Simulation summary

At the HISS+SOC level, a (11-20) film of BaSrPtSi (about 11 Å thick (on the ordered crystal's own axes), with La for the outermost Ba) shows a calculated band gap Eg of 0.00 eV. At the mBEEF level, the (112̄0) surface plane of NiPtBi₂ (space group P3̄m1) (film 10.7 angstroms in thickness) shows a calculated band gap Eg of 0.00 eV. According to SOGGA, the (010) surface of MgInBr3 (space group Pnma) (3.9 Å film) has a calculated band gap Eg of 3.52 eV. At the optB86b-vdW level, the (101) surface plane of Nb₂Ru₃Al (space group P4/mmm) (film 11.7 angstroms in thickness) shows a calculated band gap Eg of 0.00 eV. According to HISS, the (112̄0) surface plane of InAl₄P₄As (space group R3m) (film 4.0 angstroms in thickness) has a calculated band gap Eg of 3.19 eV. According to hybrid DFT (HSE06), a thin film exposing the (010) face of Sr₂Ag₂Ge (roughly 12 angstroms thick, using the ordered phase's crystallographic axes, outermost silver atoms replaced by gold) has a calculated band gap Eg of 0.00 eV. At the optPBE-vdW level, BaBiCuS₃ (space group Cmcm) shows a calculated band gap Eg of 1.57 eV. At the PBEsol+DMFT level, the (001) surface plane of Nb₂W (space group I4/mmm) (film 14.6 angstroms in thickness) shows a calculated band gap Eg of 0.00 eV. According to hybrid DFT (HSE06), Mg2Hf2SbAs (space group Cmcm) has a calculated band gap Eg of 0.00 eV. According to hybrid DFT (HSE06), the (100) surface plane of SrMg₂Rh₂ (space group P4/mbm) (film 7.8 angstroms in thickness) has a calculated band gap Eg of 0.00 eV. At the DFT (r2SCAN) level, Ti₄N₃ (space group I4/mmm) shows a calculated band gap Eg of 0.00 eV. According to DFT (LDA), a thin film exposing the (0001) face of NiCu₂Al₂ (thickness t ≈ 10 Å (ordered-cell indices)) has a calculated band gap Eg of 0.00 eV. At the DFT (r2SCAN) level, the (010) surface plane of CsKPt₂O₄ (space group Amm2) (film 7.6 angstroms in thickness) shows a calculated band gap Eg of 0.00 eV. According to DFT (r2SCAN), the (112̄0) surface plane of WRuNiSi₃ (space group R3m) (film 3.9 angstroms in thickness) has a calculated band gap Eg of 0.00 eV. According to DFT (PBEsol), the (101) surface plane of Ca₄Mg (space group I4/m) (film 11.1 angstroms in thickness) has a calculated band gap Eg of 0.00 eV. At the PBEsol+DMFT level, the (112̄0) surface plane of Fe₅Pt (space group R3̄m) (film 3.9 angstroms in thickness) (remark: not the ground state) shows a calculated band gap Eg of 0.00 eV. According to DFT (PBEsol), LaAlSi₂ (space group P3̄m1) has a calculated band gap Eg of 0.00 eV. At the DD-PBE0 level, Bi₄TeSe₅ (space group Cm) shows a calculated band gap Eg of 0.51 eV. According to optB88-vdW, Ba₂Se₃ (space group P1̄) has a calculated band gap Eg of 1.22 eV. At the DFT (PBEsol) level, the (100) surface plane of Pd₂AuGa₂ (space group P4/mbm) (film 7.1 angstroms in thickness) shows a calculated band gap Eg of 0.00 eV. Experimentally, bulk K2CdSnS4 (monoclinic) has a band gap of 2.2 eV. According to HISS, the (100) surface plane of K₂CdSnS₄ (space group C2) (film 10.6 angstroms in thickness) has a calculated band gap Eg of 3.39 eV. According to hybrid DFT (HSE06), Sc₄CNO₂ (space group I4/mmm) has a calculated band gap Eg of 0.00 eV. According to HISS, a 2D form of RhTeBr (space group P3m1) (1 layer thick) has a calculated band gap Eg of 2.84 eV. According to MS-B86bl, SrCuAs (space group P6̄m2) has a calculated band gap Eg of 0.00 eV.